Computed values

| Crystal | Case | Theory | Remark | Co 2p3/2 binding energy (referenced to the Fermi level, calibrated to one measured line) [eV] |
|---|---|---|---|---|
| bare Co(0001) surface | surface Co atom (bonded to 9 Co, and to Cl of the adsorbate; level with the adsorbate-free surface's top heavy atom; one of 3 alike) beside the adsorbed product of the step HfCl4 → HfCl3* + Cl*, coverage 1.19 × 10¹⁴ cm⁻² | r²SCAN ΔSCF on r²SCAN+rVV10 geometries | its lab check passed, but had no case like this; its calibration, in a metal, may not carry over; the product may have lower forms; about the mean of a spin-split line | 778.27 |
| bare CoSi2(111), ending in a Si-Co-Si trilayer | surface Co atom (bonded to 7 Si, and to S of the adsorbate; 0.4 Å below the adsorbate-free surface's top heavy atom) beside reacted SF4 (split into FS (on Co and Si) and 3 × F (on Si)), coverage 0.91 per nm² | PBEsol ΔSCF on r²SCAN+rVV10 geometries | its lab check passed, but had no case like this; its calibration, in a metal, may not carry over; other products may be lower | 778.72 |